Simulation summary

crystal; space group; method; conduction-band effective mass [m₀]
CaRhTeO6; P-31c; r2SCAN; 5.60
Rb2HfI2Cl4; I4/mmm; r2SCAN+rVV10; 1.60
CaTeO4; P2/c; r2SCAN; 0.57
Tl2TbBiS4; P2/m; r2SCAN+rVV10; 0.26
RbHoSnBr6; P312; r2SCAN+rVV10; 1.50
Ba2(TeO2)(TeO3); Pm; r2SCAN; 1.60
ordered Rb0.5Na0.5ZnF3; P4/mmm; r2SCAN; 0.46
Ni(NO3)2·6H2O; P-1; r2SCAN+U+rVV10; 12.00
KLiPO3F·H2O; P21/c; r2SCAN; 0.55
C12H12N4O2S; P-1; r2SCAN+rVV10; 3.30
AgGaI4; I-4; r2SCAN+rVV10; 1.20
CaCuO2; P21/m; r2SCAN; 2.30
Sm(NH2SO3)3·2H2O; P-1; r2SCAN+rVV10; 0.85
KCaI2Br; P21/m; r2SCAN+rVV10; 0.77
Cs3CaHg2F9; P-3m1; r2SCAN; 0.56
Fr2PtP2; Cmcm; r2SCAN+rVV10; 0.65